Computed values

Crystal; Space group; Case; Theory; Remark; Surface energy γ [J/m²]; experiment
beta-NOTa; P21/c, No. 14; (0 0 1)-oriented surface, 7.7 Å film; SevenNet-0 (machine-learned potential); -; 1.4; -
B1 hafnium nitride; -; (0 0 1)-oriented surface, 9.1 Å film; PET-OMat-S (machine-learned potential); -; 1.1; -
tetragonal cupric oxide; P42/mmc, No. 131; (1 0 1)-oriented surface, 7.7 Å film; PBE+D3(BJ); doubtful: it includes the strain energy of another functional's geometry; 1.0; -
cubic aluminum antimonide; -; (1 1 0)-oriented surface, 13.1 Å film; DFT (PBEsol); -; 0.6; -
CuPt-ordered AlAs2Ga; R3m, No. 160; (11-20)-oriented surface, 6.0 Å film; r2SCAN+rVV10; doubtful: it includes the strain energy of another functional's geometry; 1.0; -
trigonal AlN2W; P3m1, No. 156; (11-20)-oriented surface, 5.9 Å film; DFT (PBE); doubtful: it includes the strain energy of another functional's geometry; 1.4; -
hexagonal lithium antimonide; P63/mmc, No. 194; (11-20)-oriented surface, 4.6 Å film; DFT (PBE); doubtful: it includes the strain energy of another functional's geometry; 0.6; -
L11 CuNi; -; (10-10)-oriented surface, 5.0 Å film; MACE-MPA-0 (machine-learned potential); -; 1.9; -
rhombohedral alumina; R3m, No. 160; (11-20)-oriented surface, 6.0 Å film; MACE-MPA-0 (machine-learned potential); -; 1.0; Al2O3 (phase not stated): mean surface energy = 0.905 J/m² (face)
CsCl-type cesium iodide; Pm-3m, No. 221; (1 1 0)-oriented surface, 12.7 Å film; DFT (PBEsol); -; 0.1; -
HfTiSi4; Amm2; (010) surface, 7.2 Å film; PET-OMAD-S (machine-learned potential); -; 2.0; -
trigonal N2NbTa; P-3m1, No. 164; (10-10)-oriented surface, 10.1 Å film; SevenNet-l3i5 (machine-learned potential); -; 1.3; -